Calculated properties

crystal & system & functional & remark & result \\
\hline
half-monolayer (2×1) phase of O in triply coordinated sites on Mo(110) & S atom (in C2H5S; bonded to C, and to 3 Mo of the surface) of reacted EtSH (split into C2H5S (on Mo) and H (on Mo)), surface coverage 0.89 nm⁻² & r2SCAN ΔSCF on r2SCAN+rVV10 geometries & its lab check passed, but had no case like this; other products may be lower & EB(S 2p3/2) (EF = 0, calibrated to one experimental line) 162.22 eV \\
WF6 adsorbed on amorphous Si3N4 with 4.3 NH2 and 4.3 NH per nm² & coverage 0.86 per nm², intact & RPBE-D3//r2SCAN+rVV10 & not checked against measurements; partly dissociated, with a bond stretched by over 18%; one small patch, and a learned potential made the glass; the surface is metastable, as it has a lower form & Ead (negative values indicate attraction to the surface) -0.73 eV \\